Simulation summary

* CaPbSe2 in P4/mmm: hybrid DFT (HSE06) calculated min. direct gap 1.02 eV, bandgap calculated with spin–orbit coupling (SOC) 0.23 eV
* LiScPb intermetallic in F-43m, cubic: hybrid DFT (HSE06) calculated min. direct gap 1.42 eV, bandgap calculated with spin–orbit coupling (SOC) 0.85 eV, calculated density 5.60 g/cc, energy relative to the most stable decomposition products 178 meV per atom